| Formula | Space group | Case | Theory | Remark | Result |
|---|---|---|---|---|---|
| rhombohedral bismuth | - | substitutional Cd (CdBi), 1 of 32 replaced | r2SCAN+SOC | doubtful: it includes the strain energy of another functional's geometry | substitution energy 0.84 eV |
| orthorhombic ThCrS3(001) | Pnma, No. 62 | d_slab = 5.8 Å | PBEsol | not the ground state | density of states within about 0.2 eV of the Fermi level 0.395 states/eV per atom; spin polarisation near the Fermi level 54.43 %; largest spin moment on one atom 3.049 μB |
| ZrTiMoCu | F-43m | Mg substituting for Ti, 1 in 8 | r2SCAN+rVV10 | doubtful | substitution energy 1.03 eV |
| CdHg4Zn3Te8 | Cmm2 | Bi substituting for Zn (site 2 of 2), 1 in 6 | r²SCAN | - | lattice constant a 9.250 Å; lattice constant b 9.273 Å; lattice constant c 12.66 Å; mean distance from the doped site to its 4 nearest neighbours 3.037 Å; change in volume per atom 3.581 % |